r²SCAN+rVV10 gives bis(ethylcyclopentadienyl)ruthenium adsorbed on a full inhibitor layer of hexafluoroacetylacetone (enol) (bound by Hhfac → C5HO2F6* + ½ H2; 2.7 per nm²) on bare Cu(111) slab (cell footprint 1.48 nm²) (remark: the inhibitors move aside, over an unknown barrier) a shortest H–Cu distance between the molecule and the surface (H in the molecule, Cu in the surface) of 2.62 Å, a z(Ru, precursor) − z(top heavy atom, undisturbed layer) of 2.3 Å and a Bader charge of the adsorbate of 0.08 e.